Simulation summary

Q: What does PBEsol give for polar orthorhombic (Pca21) ZrO2 with Sc on 6.25% of the cation sites and compensating vacancies on 1.56% of the O sites ((001) film at -1% biaxial strain, one quasi-random Zr30Sc2O63 cell, uniform polarization reversal through the tetragonal structure) (remark: not checked against measurements)?
A: The ΔE_sw (switching barrier) is 30.4 meV per formula unit, the energy of the switched state referenced to the as-built state, dopants staying on the same sites is 4.3 meV per formula unit and the P_s = ΔP/2 along the c axis is 53.3 μC cm⁻².

Task: estimate the transition-state theory on rev-vdW-DF2//r2SCAN+rVV10 result for tricarbonyl(trimethylenemethane)ruthenium adsorbed on a full inhibitor layer of 3-hexyne (bound by hexyne + H* → C6H11*; 2.5 per nm²), less one molecule per cell, on a-HfO2 with an OH site density of 6.7 sites/nm² (simulation cell cross-section 1.19 nm²) (remark: not checked against measurements; one patch of a glass that a learned potential made; with estimated vibrations).
Answer: activation energy for molecular desorption from the Arrhenius equation at 250 °C 0.57 eV, common logarithm of k_des in s⁻¹ for the molecularly adsorbed species leaving intact at 150 °C 10.7, common logarithm of k_des in s⁻¹ for the molecularly adsorbed species leaving intact at 250 °C 12.0 and common logarithm of k_des in s⁻¹ for the molecularly adsorbed species leaving intact at 350 °C 12.9

Q: What does r2SCAN+rVV10 give for a Pca2_1 ZrO2 (101) slab in vacuum (8 cation layers) (bulk P ∥ c, 1×2 cell, 1 × [OH⁻(ads) on the +P face, H⁺(ads) on the −P face] per 74 Å² cell) (remark: not checked against measurements)?
A: The average M–O_2c bond length on the negative polar face is 1.99 Å, the Bader charge averaged over O atoms bound to 2 cations on the face with negative polarization charge is -1.24 e, the average M–O_3c bond length on the negative polar face is 2.15 Å, the Bader charge averaged over O atoms bound to 3 cations on the face with negative polarization charge is -1.32 e, the average M–(μ_2-OH) bond length at the P− surface is 2.25 Å and the avg. Bader partial charge of OH (bound to 2 cations, negative polar surface) is -0.72 e.

Q: What does r2SCAN+rVV10 give for a surface Si atom (bonded to 3 N, and to C of the adsorbate; 0.3 Å below the adsorbate-free surface's top heavy atom) beside intact adsorbed CO on clean (0001) surface of β-Si3N4 (adsorbed at an areal density of 0.67/nm²) (remark: the surface is metastable, as it has a lower form)?
A: The minimum Si–N bond length is 1.62 Å, the Si-N bond length (max) is 1.87 Å and the Si(surface)-C(adsorbate) bond distance is 2.17 Å.

Task: estimate the HSE06 ΔSCF on r2SCAN+rVV10 geometries result for a C atom (in C3H9Si; bonded to 3 H and Si; one of 2 alike) of the adsorbed product of the step SiMe3(NMe2) → SiMe3* + NMe2* on AlN(10-10) (clean surface) (adsorbed at an areal density of 1.08/nm²) (remark: its lab check passed, but had no case like this; the product may have lower forms).
Answer: BE(C 1s) relative to E_vac of the surface prior to adsorption (single-line experimental calibration) 288.68 eV

Task: estimate the r2SCAN on HSE06 geometries result for C(O) in zinc oxide (charge +1, spin 3/2, about C3v symmetry, nucleus: Zn with 4 O at 1.97 Å, 3.24 Å from the atom with the most spin) (remark: this charge is never the stable one).
Answer: eQV_zz/h (⁶⁷Zn) -0.61 MHz and Voronoi spin population of the atom -0.001 electrons

Q: What does RPBE//rev-vdW-DF2 give for CH2CNH* → CH2CN* + H* on Cu(111) (remark: not checked against measurements)?
A: The ΔE of reaction with adsorbates at infinite separation is -0.22 eV.

Q: What does transition-state theory on r2SCAN-D4//PBE0-D3(BJ) with Lindemann falloff give for the gas-phase reaction Mo(N(CH3)2)4 → Mo(CH3NCH2)(N(CH3)2)2 + HN(CH3)2 (remark: the same calculation in ωB97M-V missed its lab check on main-group rates; the products need a change of spin)?
A: The log₁₀ of the unimolecular rate constant k_uni (s⁻¹) at 300 °C in 100 Pa of N2 is -2.1.

Task: estimate the r2SCAN+rVV10//rev-vdW-DF2 result for Ti(NH3)I3 on the mixed nitrogen/titanium-terminated TiN (100) surface (remark: the same calculation in rev-vdW-DF2 missed its lab check).
Answer: formation energy referenced to solid Ti and gas-phase HI, NH3 and H2 -7.91 eV

Task: estimate the r2SCAN-D4//PBE0-D3(BJ) result for the gas-phase reaction [MoCp(CO)3]2 → 2 MoCp(CO)3 (remark: not checked against measurements).
Answer: enthalpy change of dissociation at 298 K 165.4 kJ mol⁻¹

Q: What does transition-state theory on ωB97M(2)//PBE0-D3(BJ) give for the gas-phase reaction SbH2(NiPr2) → SbH2(NHiPr) + propene (remark: not checked against measurements)?
A: The log10 k∞ (s⁻¹) at 200 °C is -16.2, the log10 k∞ (s⁻¹) at 300 °C is -11.1 and the log10 k∞ (s⁻¹) at 400 °C is -7.5.

Task: estimate the HSE06 + transition-state theory with a kT/h prefactor result for an O vacancy near the interface of amorphous Al2O3 on amorphous InGaZnO4 (5.1 Å into the amorphous Al2O3 from interface 1, total charge +2, reaction: H in the O vacancy + H on a nearby anion → the vacancy + H2) (remark: one path at one site in one model; not checked against measurements).
Answer: log10 of the ZPE-corrected forward rate constant in s⁻¹ at 125 °C -7.7, log10 of the ZPE-corrected forward rate constant in s⁻¹ at 400 °C 1.0, log10 k_−1 (k_−1 in s⁻¹, reverse step, ZPE-corrected) at 125 °C 7.3 and log10 k_−1 (k_−1 in s⁻¹, reverse step, ZPE-corrected) at 400 °C 9.8

Q: What does rev-vdW-DF2//r2SCAN+rVV10 give for the reaction MoCl5 → MoCl4* + Cl* at a full inhibitor layer of (dimethylamino)dimethyl(octyl)silane (bound by SiMe2(nOct)(NMe2) → SiC11H26N* + CH3*; 1.3 per nm²), less one molecule per cell, on W (110), bare (simulation cell cross-section 1.48 nm²) (remark: not checked against measurements; other bonds change too; the inhibitors move aside, over an unknown barrier)?
A: The final-state energy with products adsorbed, relative to reactants at infinite separation is -6.53 eV.

Task: estimate the B2GP-PLYP-D3(BJ)//ωB97X-D3(BJ) result for the gas-phase dissociative electron attachment e⁻ + MeOCH2CH2OMe → CH2OMe⁻ (rearranged) + CH2OMe (parent molecule: 1,2-dimethoxyethane) (remark: not checked against measurements).
Answer: thermochemical onset at 0 K 1.62 eV

Task: estimate the PBEsol on rescaled r2SCAN geometries result for one O atom captured by the Al monovacancy in titanium trialuminide (space group #139) (energetically most favorable Al site, O adjacent to 2 Al and 2 Ti) (remark: not checked against measurements).
Answer: E_b of interstitial O to the vacancy (no ZPE, E_b > 0 for attraction) 1.31 eV and E_b(O–vacancy) for interstitial O (positive = bound, incl. r²SCAN ZPE) 1.30 eV

Task: estimate the r2SCAN result for Mg on Al's site next to interstitial H in α-Al2O3 (space group R-3c) (in its lowest form at each charge) (remark: the pair may not be bound; not checked against measurements).
Answer: lowest principal value of the force dipole tensor at defect charge q = -2, Fermi level at the top of the valence band (positive when it dilates the crystal) -3.5 eV, intermediate principal component of the defect elastic dipole in charge state -2, Fermi energy at the valence-band maximum, positive for a defect that expands the host 26.1 eV and elastic dipole tensor, max. principal value (q = -2, E_F at VBM, > 0 for expansion) 29.9 eV

Task: estimate the CCSD(T)//ωB97X-D3(BJ) result for the gas-phase dissociation GeMe2Br → GeMeBr + CH3 (remark: not checked against measurements).
Answer: bond dissociation energy (BDE) at 0 K 1.71 eV

Q: What does ωB97M-V/C-PCM//B3LYP-D4 give for NH2OH-induced Si-O bond rupture in the Si(OSiH3)2(OH)-OSiH3 cluster model of SiO2 in aqueous media with the reagent's O as the donor atom (3 additional explicit H₂O, etchant at 1 mol L⁻¹, alternative pathway (associative) rather than the lowest found) (remark: this method missed its lab check)?
A: The Gibbs free energy of activation ΔG‡ at 25 °C for the greatest climb from the reactants or any previously reached minimum is 96.1 kJ mol⁻¹.

Q: What does rev-vdW-DF2 give for the band of the Sn-Si stretch of SiH2 bonded to Cl and Sn (one mode per cell) at the reacting site after the step SiH2Cl2(g) → SiH2Cl* + Cl* (at the two atoms of one dimer (bare Si and bare Sn)) on otherwise H-covered Si(001)-2×1 (2.4 nm² cell) (remark: the product may have lower forms)?
A: The average interatomic distance in the bonds that stretch is 2.582 Å.

Q: What does LDA give for polar orthorhombic (Pca21) Hf0.5Zr0.5O2 with B on 6.25% of the cation sites and compensating vacancies on 1.56% of the O sites (cell and ions relaxed to zero stress, single Hf15Zr15B2O63 SQS cell, single-domain state, 1 along the long axis, 3 along P measured from the fluorite phase) (remark: not checked against measurements)?
A: The stiffness matrix element C44 is 74 GPa, the stiffness matrix element C55 is 65 GPa and the stiffness matrix element C66 is 102 GPa.

Q: What does r2SCAN-D4/SMD//B3LYP-D4 with no outer waters give for the aqueous conversion of [Bi(SO4)(H2O)6]⁺ (capped trigonal prismatic, singlet, ligand bound by 1 sulfuryl O) to [Bi(SO4)(H2O)7]⁺ (dodecahedral, singlet, ligand bound by 1 sulfuryl O) (balanced by liquid water; ligand, in any protonation state: sulfate) (remark: not checked against measurements)?
A: The standard Gibbs energy difference (products − reactants) at 25 °C is -0.1 kJ mol⁻¹.

Task: estimate the transition-state theory on r2SCAN+rVV10 result for one CO2 molecule in SiO2 glass of ordinary density modelled by the bond-switching method (remark: not checked against measurements; the glass is a bond-switching model; uncertain by an order of magnitude or more; a real film may be far more permeable).
Answer: log10 P (P in mol m⁻¹ s⁻¹ Pa⁻¹, dilute gas, 200 °C, median of 5 cells) -22.5, log10 P (P in mol m⁻¹ s⁻¹ Pa⁻¹, dilute gas, 400 °C, median of 5 cells) -20.6 and log10 P (P in mol m⁻¹ s⁻¹ Pa⁻¹, dilute gas, 900 °C, median of 5 cells) -18.5

Q: What does r2SCAN+rVV10 give for wurtzite GaN with Ca on 16.7% of the cation sites and Ta on 8.33% of the cation sites (stress-free, one quasi-random Ga36Ca8Ta4N48 cell)?
A: The average Born effective charge of N perpendicular to the c axis is -2.71 e and the average cc component of the Born effective charge tensor of N is -2.82 e.

Task: estimate the r2SCAN+rVV10 result for a PbTiO3(001) thin-film capacitor (polar tetragonal P4mm phase) with Co-terminated CoAl(001) electrodes at zero bias (short circuit) (film: 17 cation layers, termination: PbO, electrodes: CoAl (CsCl prototype) strained to the film, model: abrupt single-domain, layer order: interface to interface in the direction of P) (remark: not checked against measurements).
Answer: PDOS of cation plane 7 at the Fermi level 4.5e-05 per eV per cation, PDOS of cation plane 8 at the Fermi level 2.4e-05 per eV per cation, PDOS of cation plane 9 at the Fermi level 2.4e-05 per eV per cation, PDOS of cation plane 10 at the Fermi level 0.00034 per eV per cation, PDOS of cation plane 11 at the Fermi level 0.00019 per eV per cation and PDOS of cation plane 12 at the Fermi level 0.0082 per eV per cation

Task: estimate the r2SCAN result for Si DB with Si_2O backbonding near the interface of HfO2/SiO2/Si(001) (0.5 Å into the Si from interface 4, the lower (001) face of Si against SiO2, total charge 0, reaction: Si• + H2 → Si-H + H) (remark: one path at one site in one model; the released atom ends up bonded, not free; the same calculation in HSE06 missed its lab check).
Answer: forward barrier height 1.01 eV

Q: What does B2GP-PLYP-D3(BJ)//ωB97X-D3(BJ) give for the gas-phase dissociative electron attachment e⁻ + SnF4(OH2) → SnF4⁻ + H2O (remark: not checked against measurements)?
A: The thermochemical onset at 0 K is -1.77 eV.

Q: What does RPBE ΔSCF on r2SCAN+rVV10 geometries give for a surface Ni atom (bonded to 6 Al and 4 Ni, and to S of the adsorbate; 0.1 Å above the adsorbate-free surface's top heavy atom) beside intact adsorbed BuSH on NiAl(110) (clean surface) (adsorbed at an areal density of 1.08/nm²) (remark: its lab check passed, but had no case like this)?
A: The nickel 2p3/2 electron binding energy below the Fermi level after calibration against a single experimental peak is 852.78 eV and the Ni 2p3/2 binding energy shift relative to the substrate peak is -0.09 eV.

Q: What does r2SCAN+rVV10//rev-vdW-DF2 give for the (210) surface of Mo3Si (space group Pm-3n) (outer planes as cut: Si/Mo/Mo4Si/Mo at depths of 0.0/0.5/1.1/1.6 Å) (remark: not checked against measurements)?
A: The E_vac − E_F is 4.56 eV.

Q: What does r2SCAN give for a Zn atom (bonded to 5 O at 1.92 to 2.29 Å) in amorphous In-Ga-Zn oxide (In:Ga:Zn = 2:2:1) (defect-free, quenched sample 4) (remark: such values missed their lab check; a learned potential made the glass)?
A: The ⁶⁷Zn C_Q is 21.9 MHz and the electric field gradient asymmetry parameter is 0.60.

Task: estimate the HSE06-D3(BJ)//r2SCAN+rVV10 result for the reaction [C6H6N]* + HfCl4 → Cl* + [C6H6N]HfCl3 at a full inhibitor layer of aniline (bound by aniline + OH* → C6H6N* + H2O; 4.3 per nm²), less one molecule per cell, on a-InGaZnO4 with an OH site density of 6.9 sites/nm² (simulation cell cross-section 1.16 nm²) (remark: not checked against measurements; one patch of a glass that a learned potential made; the slab has a lower form).
Answer: final-state energy with products adsorbed, relative to reactants at infinite separation -0.69 eV

Q: What does RPBE//rev-vdW-DF2 give for MoCl5 adsorbed on Mo(110) precovered with 10.7 NH per nm² (1.12 nm² cell) (remark: the same calculation in rev-vdW-DF2 missed its lab check on clean surfaces; the layer rearranges into a higher form than its reference, and a lower one may exist; an adsorbed state may be short-lived; it may split as it lands)?
A: The shift in adsorption energy vs. the clean surface (positive if weaker) is 3.27 eV.

Task: estimate the r2SCAN+rVV10 result for Sb/Ta(110) surface alloy with 0.25 ML Sb in the top layer (remark: the added element's arrangement is assumed).
Answer: E_vac − E_F 4.25 eV